First-principles data

crystal, symmetry, system, method, result
ordered In0.75Al0.25As, "R3m, no. 160", "ε_[11-20] = +1.6%, uniaxial", DFT-r2SCAN, volume 27.2 A^3/atom
lithium hexafluoroplumbate (Li2PbF6), "P-31m, no. 162", -, DFT-PBEsol, K0 56 GPa